Calculated properties

r²SCAN predicts that the Al4 Cu1 Pt1(101) surface in P4/mmm (13.4 Å thick) has a work function φ of 4.35 eV.
PBEsol gives an aluminum atom occupying a silicon lattice site in orthorhombic tridymite (silica) in C2221 (sublattice concentration 1/12) a net spin magnetization integrated over the cell of 1 μ_B and a largest on-site spin moment of 0.125 μ_B.
GFN1-xTB (tight binding) predicts that a sheet of NbS2 has an electronic DOS in a window of about ±0.4 eV centered on the Fermi energy of 0.902 states/eV per atom.
PBEsol gives a neutral vacant silicon site (site 3 of 3) in Ge7 Si3 in R3m (30 atoms per supercell) an average displacement of first-nearest-neighbor atoms away from the defect site of -0.373 Å and a greatest distance moved by any host atom of 0.644 Å.
PBE gives the Ga1 In1 Sc4(11-20) surface in P-6m2 (7.4 Å thick) a surface energy γ of 1.16 J m⁻².
PBEsol predicts that thorium dioxide in I4/mmm (at a (001) biaxial strain of -2%) has an a-axis length of 3.854 Å and a c-axis length of 5.630 Å.
In the lab, (In0.25Ga0.75)2O3 (alloy) shows a band gap of 4.55 eV (film). PW91 gives Ga3 In1 O6 in R3 a calculated largest energy gap near the Fermi level of 2.085 eV and a calculated gap between the highest occupied and lowest unoccupied levels of 2.085 eV.
PET-OMat-S (machine-learned potential) gives In2GaAl2Sb5 in R3m an E_form of -0.11 eV/atom.
When bulk Te (P3121) is measured, the band gap is 0.34 eV (direct). revPBE predicts that the (10-11) surface of trigonal Te in P3121 (8.4 Å film) has a calculated E_gap of 0.00 eV.
PBEsol gives the Ge2 Ni1 Ti1(100) surface in Pmn21 (3.9 Å thick) an average nearest-neighbor distance ⟨dNN⟩ of 2.435 Å, a slab thickness between the outermost nuclei of 2.799 Å and a shortest interatomic distance of 2.400 Å.
r²SCAN gives a neutral Pt interstitial in PtTe in R-3m (28-atom cell) an electronic DOS in a window of about ±0.4 eV centered on the Fermi energy of 0.424 states/eV per atom.
PBEsol gives the Co1 Cu3(110) surface in Pmmm (6.1 Å thick) a magnetic moment per atom of 0.37 μB per atom.
SevenNet-0 (machine-learned potential) gives the orthorhombic manganese phosphide(001) surface in Pnma (5.8 Å thick) a surface energy γ of 1.46 J m⁻².
vdW-DF-cx gives the delafossite silver indium oxide(11-20) surface (8.2 Å thick) (remark: doubtful: it includes the strain energy of another functional's geometry) a surface energy γ of 1.17 J m⁻².
PBE+D3 predicts that a lead atom occupying an aluminum lattice site (next to 3 As and 1 P) in Al2 As1 Ga1 P2 in P3m1 (sublattice concentration 1/8) (remark: doubtful: the cell isn't fully relaxed) has a net spin magnetization integrated over the cell of 0.658 μ_B and a largest on-site spin moment of 0.138 μ_B.
r²SCAN predicts that a neutral native silicon interstitial in La1 Ru1 Si1 in P4/nmm (24 atoms per supercell) has an electronic DOS in a window of about ±0.4 eV centered on the Fermi energy of 0.571 states/eV per atom.
Experiment gives BaZrO3 (Pm-3m) a = 4.19 Å. PBE predicts that cubic perovskite barium zirconate has an a-axis length of 4.231 Å.
r²SCAN predicts that Zn substituting for In in InBP2 in P3m1 (1 in 9) has an a-axis length of 3.602 Å, a c-axis length of 6.296 Å, a mean dopant–neighbour distance over the 4 closest atoms of 2.307 Å and a relative change in volume per atom of -2.483 %.
PBE predicts that a vanadium atom occupying a germanium lattice site in Ge1 N4 Si2 in I-42d (sublattice concentration 1/4) has a net spin magnetization integrated over the cell of 1 μ_B and a largest on-site spin moment of 0.934 μ_B.
PBE gives N substituting for O (3-fold site) in InAl3O6 in R3 (16.7% N) a net spin magnetization integrated over the cell of 1 μ_B and a largest on-site spin moment of 0.582 μ_B.
PBE+D3(BJ) predicts that a 2D form of Bi1 Cl1 Nb1 in P3m1 (3 monolayers) has an average nearest-neighbor distance ⟨dNN⟩ of 2.699 Å, a separation of the outermost nuclei along the surface normal of 19.17 Å and a mean interlayer distance of 7.526 Å.
HSE06@PBE gives the (110) surface of tetragonal BaO2 in I4/mmm (16.0 Å film) an ionization potential of 4.45 eV.
PET-MAD-S 1.6+D3(BJ) (machine-learned potential) predicts that Al1 As1 In2 P2 in Cm has a bulk elastic modulus of 68 GPa.
PBE predicts that the C3 Nb1 Ta2(110) surface in I4/mmm (9.0 Å thick) has a work function φ of 3.52 eV.